Simulation summary

crystal  symmetry  system  theory  remark  atomic spin population (Voronoi partitioning) [electrons]
4H-SiC  -  (F(i)–Mg(Si)) defect complex, 4H polytype, charge +1, spin 1, on the quasi-cubic site of Si, about Cs symmetry, nucleus: C with 3 Si at 1.83 to 1.85 Å and 1 Mg at 2.03 Å, 3.59 Å from the atom with the most spin  r2SCAN on HSE06 geometries  -  0.220
monoclinic HfO2  P21/c, no. 14  (H(i)–Ta(Hf)) defect complex, charge +1, spin 1/2, about C1 symmetry, nucleus: Hf with 7 O at 2.04 to 2.24 Å, 3.41 Å from the atom with the most spin  PBEsol on HSE06 geometries  this charge is never the stable one  0.006
monoclinic ZrO2  P21/c, no. 14  (V(O)–Cl(O)) defect complex, charge +2, spin 1/2, on the O site with 3 Zr at a mean 2.09 Å and the O site with 3 Zr at a mean 2.09 Å, about C1 symmetry, nucleus: Zr with 6 O at 2.03 to 2.29 Å and 1 Cl at 2.55 Å, 6.07 Å from the atom with the most spin  r2SCAN on HSE06 geometries  -  0.016
HfZrO4  Pc  F on O's site next to Ga on Hf's site, polar orthorhombic phase, Hf and Zr in alternate (001) planes, charge -1, spin 1/2, on the O site with 2 Hf and 1 Zr at a mean 2.11 Å, about C1 symmetry, nucleus: F with 1 Hf at 2.07 Å and 1 Zr at 2.20 Å, part of the defect, 2.54 Å from the atom with the most spin  r2SCAN on HSE06 geometries  this charge is never the stable one  0.037
hafnon (HfSiO4)  -  (P(Si)–F(O)) defect complex, charge -1, spin 1/2, about C1 symmetry, nucleus: Hf with 8 O at 2.04 to 2.29 Å, 3.46 Å from the atom with the most spin  DD-PBE0 on HSE06 geometries  this charge is never the stable one  0.004
rutile SnO2  P42/mnm  Al on Sn's site next to F on O's site, charge +1, spin 1/2, about Cs symmetry, nucleus: Sn with 6 O at 2.06 to 2.07 Å, 4.62 Å from the atom with the most spin  HSE  -  0.000